Calculated properties

With DFT (r2SCAN), we obtain for V_Pd on PdSi(100) (MnP prototype, Si termination) (ideal cut) (remark: not checked against measurements; its lowest form is Si vacancy plus Si on Pd's site; another, rearranged cut of this plane is lower; this ideal face wouldn't be stable in equilibrium) a Vineyard prefactor for hopping along [010] of 18 THz and an absolute value of the imaginary vibrational frequency at the transition state, along [010] of 2.6 THz.